[r²SCAN+rVV10] Au(001)/TaB(101) (CrB structure) interface: work of separation = 3.09 J m-2, metal–substrate work of adhesion W_a (not exceeding 2σ_metal) = 2.79 J m-2, contact angle θ = 0 °, interfacial spacing d = 1.74 Å
[r²SCAN with HSE06 band edges] RhPb on ZnO(000-1) (remark: this method failed its lab check): electron barrier height = 0.16 eV, hole barrier height = 2.34 eV
[HSE06 + SOC] Si₀.₆₂₅Ge₀.₃₁₂₅Sn₀.₀₆₂₅/Si₁₋ₓGeₓ (x = 0.125) interface, coherently strained to (110)-oriented Si: conduction band offset E_c(Si₀.₈₇₅Ge₀.₁₂₅) − E_c(Si₀.₆₂₅Ge₀.₃₁₂₅Sn₀.₀₆₂₅) = 0.095 eV, valence band offset E_v(Si₀.₆₂₅Ge₀.₃₁₂₅Sn₀.₀₆₂₅) − E_v(Si₀.₈₇₅Ge₀.₁₂₅) = 0.434 eV, computed band gap E_g of Si₀.₆₂₅Ge₀.₃₁₂₅Sn₀.₀₆₂₅ = 0.487 eV, computed band gap E_g of Si₀.₈₇₅Ge₀.₁₂₅ = 1.016 eV
[r²SCAN] B_Si substitutional impurity at the NiSi₂(111)∥Si(111) interface, type-A orientation, 1.95×10¹⁴ atoms/cm² (remark: the Fermi level reaches a band edge; a lone dopant may differ; an idealized interface; this method failed its lab check): electron barrier height = 0.77 eV, p-type SBH = 0.01 eV
[r²SCAN+rVV10] ferroelectric orthorhombic HfO₂(100) on a δ-NbN(100) substrate (remark: this method missed its lab check): bulk static dielectric constant of the film material along the film normal = 18.5, electronic contribution to the film material's bulk dielectric constant along the normal = 4.67
[r²SCAN+rVV10 with HSE06 band edges] Ar(111)/InSe(0001) [P6₃/mmc] stack: valence band offset E_v(Ar) − E_v(InSe) = -5.26 eV, conduction band offset E_c(Ar) − E_c(InSe) = 4.03 eV
[r²SCAN+rVV10] AlN(112̄0) on a CdP₂(100) substrate: work of separation = 0.96 J m-2, minimum interfacial distance = 2.35 Å, interface dipole potential step ΔV = 0.22 eV
[r²SCAN+rVV10 with HSE06 band edges] PtSSe/WTeS vdW heterojunction: conduction band offset E_c(PtSSe) − E_c(WTeS) = 0.432 eV
[r²SCAN+rVV10 with HSE06 band edges] P4/nmm ZrSiSe(001) on Pmc21 ScAlN2(010) [wurtzite (10-10)] (remark: this method failed a lab check: a barrier's change between two metals on one substrate): electron barrier height = 3.37 eV, hole barrier height = 0.84 eV
[r²SCAN+rVV10 with HSE06 band edges] Sb₂Te(0001)/c-BN(110) interface (remark: this method failed a lab check: a barrier's change between two metals on one substrate): electron barrier height = 1.92 eV, hole barrier height = 3.88 eV
[r²SCAN] crystalline Zr₃AlN₄ electrode on amorphous ZrO₂, with 4.5 O/nm² at the interface (remark: a learned potential made the glass): vacuum work function of the separated metal slab = 5.323 eV
[r²SCAN+rVV10 with HSE06 band edges] Bi(011̄2)/Ba₂ZrO₄(001) interface (remark: this method failed a lab check: a barrier's change between two metals on one substrate): electron barrier height = 2.36 eV, hole barrier height = 2.25 eV
[r²SCAN+rVV10 with HSE06 band edges] Ag(001)/KCl(001) (rock salt structure) interface: electron barrier height = 2.59 eV
[HSE06 + SOC] GaAs₁₋ₓPₓ (x = 0.4375)/AlAs₁₋ₓPₓ (x = 0.6875) interface, coherently strained to (001)-oriented AlAs₀.₃₁₂₅P₀.₆₈₇₅: conduction band offset E_c(AlAs₀.₃₁₂₅P₀.₆₈₇₅) − E_c(GaAs₀.₅₆₂₅P₀.₄₃₇₅) = -0.595 eV, valence band offset E_v(GaAs₀.₅₆₂₅P₀.₄₃₇₅) − E_v(AlAs₀.₃₁₂₅P₀.₆₈₇₅) = 0.741 eV, computed band gap E_g of GaAs₀.₅₆₂₅P₀.₄₃₇₅ = 1.948 eV, computed band gap E_g of AlAs₀.₃₁₂₅P₀.₆₈₇₅ = 2.094 eV
[r²SCAN+rVV10 with HSE06 band edges] CsO(011)/SiC(110) [F4̄3m] stack: valence band offset E_v(CsO) − E_v(SiC) = 1.12 eV, conduction band offset E_c(CsO) − E_c(SiC) = 2.13 eV
[a dielectric-dependent hybrid + SOC] SrGeO3/LaAl0.75Sc0.25O3 on SrGeO3(001) (remark: this method failed a lab check: barrier for electrons): conduction band offset E_c(LaAl₀.₇₅Sc₀.₂₅O₃) − E_c(SrGeO₃) = 3.104 eV
[r²SCAN+rVV10 with HSE06 band edges] P2/c ScNbO4(010) on R-3m MgCN2(01-12): valence band offset E_v(ScNbO₄) − E_v(MgCN₂) = -1.54 eV, conduction band offset E_c(ScNbO₄) − E_c(MgCN₂) = -1.43 eV
[r²SCAN+rVV10] R-3m Sr3P2O8(0001) on P-4m2 InGaSb2(100) [zincblende (110)]: work of separation = 0.24 J m-2, minimum interfacial distance = 3.33 Å, interface dipole potential step ΔV = -0.36 eV
[HSE06 + SOC] Si₁₋ₓGeₓ (x = 0.625)/Si₁₋ₓSnₓ (x = 0.0625) interface, coherently strained to (001)-oriented Si: conduction band offset E_c(Si₀.₉₃₇₅Sn₀.₀₆₂₅) − E_c(Si₀.₃₇₅Ge₀.₆₂₅) = -0.250 eV, valence band offset E_v(Si₀.₃₇₅Ge₀.₆₂₅) − E_v(Si₀.₉₃₇₅Sn₀.₀₆₂₅) = 0.403 eV, computed band gap E_g of Si₀.₃₇₅Ge₀.₆₂₅ = 0.693 eV, computed band gap E_g of Si₀.₉₃₇₅Sn₀.₀₆₂₅ = 0.846 eV
[HSE06] Ge→C substitution at the NiGe(010)/Ge(001) junction interface, 1.55×10¹⁴ atoms/cm² (remark: a coarse k-mesh; an idealized interface; the same calculation in r2SCAN failed its lab check): change in n-type Schottky barrier height (doped − undoped) = 0.00 eV
[r²SCAN+rVV10] MoSe₂(0001) on a CuScO₂(101̄0) substrate: work of separation = 0.40 J m-2, minimum interfacial distance = 2.74 Å, interface dipole potential step ΔV = 0.02 eV
[r²SCAN+rVV10 with HSE06 band edges] SrSi₆N₈(010)/HfO₂(010) [Pbca] stack: valence band offset E_v(SrSi₆N₈) − E_v(HfO₂) = 1.87 eV, conduction band offset E_c(SrSi₆N₈) − E_c(HfO₂) = 0.30 eV
[HSE06 + SOC] GaSb/In₀.₈₁₂₅Ga₀.₁₈₇₅As₀.₇₅Sb₀.₂₅ interface, coherently strained to (110)-oriented GaSb: conduction band offset E_c(In₀.₈₁₂₅Ga₀.₁₈₇₅As₀.₇₅Sb₀.₂₅) − E_c(GaSb) = -0.821 eV, valence band offset E_v(GaSb) − E_v(In₀.₈₁₂₅Ga₀.₁₈₇₅As₀.₇₅Sb₀.₂₅) = 0.380 eV, computed band gap E_g of GaSb = 0.593 eV, computed band gap E_g of In₀.₈₁₂₅Ga₀.₁₈₇₅As₀.₇₅Sb₀.₂₅ = 0.152 eV
[r²SCAN+rVV10] Ta₂Se₃(101̄) on a WN(101̄0) substrate: work of separation = 0.47 J m-2, minimum interfacial distance = 3.15 Å, ΔΦ (Ta₂Se₃ relative to WN) = -0.49 eV
[r²SCAN] Cd in place of Ga or In at the interface of In0.25Ga0.75N on GaN(0001), 2.85×10¹⁴ per cm² (remark: a nearly equal site gives another shift): ΔE_seg (GaN bulk → interface) = -0.22 eV, ΔE_seg (In₀.₂₅Ga₀.₇₅N bulk → interface) = 0.06 eV, dopant energy in bulk In₀.₂₅Ga₀.₇₅N relative to bulk GaN = -0.28 eV, change in the band offsets of In₀.₂₅Ga₀.₇₅N relative to GaN = 0.19 eV
[r²SCAN+rVV10 with HSE06 band edges] HfSSe/WS₂ vdW heterojunction: conduction band offset E_c(HfSSe) − E_c(WS₂) = -0.973 eV
[r²SCAN+rVV10 with HSE06 band edges] CoSi(110)/LiTaO₃(112̄0) interface (remark: this method failed a lab check: a barrier's change between two metals on one substrate): electron barrier height = 0.84 eV, hole barrier height = 4.41 eV
[r²SCAN] crystalline PdRu on amorphous HfO2 (remark: a learned potential made the glass): vacuum work function of the separated metal slab = 5.060 eV, work per unit area to separate the interface without relaxation = 1.173 J m-2
[r²SCAN+rVV10] I4/mmm Gd2BiO2(001) on Cmcm SnSe(010) (remark: this method failed a lab check: work of separation): work of separation = 1.61 J m-2
[r²SCAN+rVV10] Au(111)/Si₃N₄(101̄0) (β-silicon nitride structure) interface (remark: this method failed its lab check): work of separation = 1.53 J m-2, metal–substrate work of adhesion W_a (not exceeding 2σ_metal) = 1.53 J m-2, contact angle θ = 76 °
[r²SCAN+rVV10 with HSE06 band edges] P4/nmm LaCuOS(102) on Cc Cu2GeSe3(010): valence band offset E_v(LaCuOS) − E_v(Cu₂GeSe₃) = -0.10 eV, conduction band offset E_c(LaCuOS) − E_c(Cu₂GeSe₃) = 2.28 eV
[r²SCAN with hybrid band edges] amorphous Sc₀.₉Ga₀.₁O₁.₅ on top of GaN (remark: a learned potential made the glass; this method failed a lab check: barrier for electrons): conduction band offset (Sc₀.₉Ga₀.₁O₁.₅ relative to GaN) = 1.754 eV